Computed values

crystal; space group; system; method; remark; result; experimental value
Al3 Cu1 Ru2; P4/mmm; -; mBEEF; doubtful: the average over energy may be far from the value at the Fermi level itself, and can even change the other way; DOS near EF (about ±0.4 eV) 0.333 states/eV per atom; -
Cr2 Mn1 Ti1; F-43m; -; HISS; -; DOS near EF (about ±0.4 eV) 0.671 states/eV per atom; -
Au1 Cu2 (110) surface; I4/mmm; 8.6 Å thick film; DFT-PBEsol; -; calculated band gap 0.00 eV; -
In2 Rh2 Sn1 (100) surface; P4/mbm; 7.1 Å thick film; hybrid DFT (HSE06); doubtful: it includes the strain energy of another functional's geometry; surface energy 1.32 J/m²; -
Hf3TiBi2P2; P3m1; (11-20) surface, 7.5 Å film; GAM; -; DOS near EF (about ±0.2 eV) 0.677 states/eV per atom; -
Pd2 Sn1 Ti2 (0001) surface; R-3m; 9.5 Å thick film; r2SCAN+D3(BJ)-ATM; -; "DOS near EF (about ±0.2 eV) 0.532 states/eV per atom; spin polarization near EF 32.83 %; largest local spin magnetic moment μ_spin 0.820 μ_B"; -
TaW7; P-4m2; -; EAM (force field); -; bulk modulus B0 259 GPa; -
Al9 Ni2 Sr1; P6/mmm; neutral missing Al atom (2-fold site), 24-atom host supercell; DFT-PBEsol; -; DOS near EF (about ±0.4 eV) 0.282 states/eV per atom; -
Ca4Bi2O; I4/mmm; N substituting for O, 1 in 5; hybrid DFT (HSE06); -; "calculated largest gap near EF 1.369 eV; calculated HOMO-LUMO gap 0.000 eV"; -
Al3 Ni1 Pt2; P-4m2; Pd substituting for Pt, 1 out of 8; DFT-PBEsol; -; substitutional energy 0.72 eV; -
Cl1 Li1 (110) surface; F-43m; 15.4 Å thick film; DFT (LDA); -; calculated minimum direct band gap 5.778 eV; bulk Cl1 Li1 (NaCl structure, Fm-3m): band gap 9.4 eV
Hf3 S4 Se6 Zr2; -; Sb substituting for Hf (next to 6 Se) in a sheet, 1 out of 6; PET-OMat-S (machine-learned potential); -; substitutional energy 3.79 eV; -
Ti6Rh7Al16; Fm-3m; Cu substituting for Rh (site 1 of 2), 1 in 7; DFT (r2SCAN); -; substitutional energy 1.50 eV; -
N1 Ti3 Zn2 (001) surface; P4132; 5.1 Å thick film; hybrid DFT (HSE06); doubtful: it includes the strain energy of another functional's geometry; surface energy 2.23 J/m²; -
CsLi2Sb; Pmmn; (100) surface, 19.1 Å film; r2SCAN-L; -; E_vac − E_VBM 3.36 eV; -
Au1 Bi1 Sr1; P63mc; neutral missing Bi atom, 24-atom host supercell; DFT-PBEsol; doubtful: the moment doesn't fit the electron count, so bands are partly filled on this k-mesh; "total magnetization of the cell 0.550 μ_B; largest local spin magnetic moment μ_spin 0.028 μ_B"; -
CoPt9Sn2; P4/mmm; neutral Co-on-Sn antisite, 24-atom cell, from the pure elements; BEEF-vdW; "not the ground state; doubtful: it includes the strain energy of another functional's geometry"; E_f 1.19 eV; -
As1 Ca2 H2 P1 Zn2; Cm; -; DFT-PBEsol; -; formation energy -0.70 eV/atom; -
Mg2ZrPt3; P-3m1; Cd substituting for Mg (site 3 of 3), 1 in 12; hybrid DFT (HSE06); doubtful: it includes the strain energy of another functional's geometry; substitutional energy 0.83 eV; -
wurtzite MgTe; P63mc; Y substituting for Mg, 1 in 24; DFT (LDA); doubtful: the moment doesn't fit the electron count, so bands are partly filled on this k-mesh; "calculated largest gap near EF 2.241 eV; calculated HOMO-LUMO gap 0.000 eV"; undoped MgTe (β, wurtzite, P63mc): band gap 3.49 eV (direct)
Co1 Nb1 Ta1 (110) surface; Fmmm; 8.5 Å thick film; DFT-PBEsol; -; work function φ 4.29 eV; -
In2Ga2S3Se3; R3; neutral Cu interstitial, 40-atom cell, from the pure elements; DFT-PBEsol; doubtful; E_f 0.49 eV; -
Ir1 La6 Te2; P31m; neutral missing Te atom, 27-atom supercell, elemental reference states; r2SCAN+D3(BJ); -; E_f 4.82 eV; -
Ag1 Br1 O2 Sr2; R-3m; Cd substituting for Ag, 1 out of 4; DFT (LDA); doubtful: the moment doesn't fit the electron count, so bands are partly filled on this k-mesh; "calculated largest gap near EF 2.077 eV; calculated HOMO-LUMO gap 0.000 eV"; -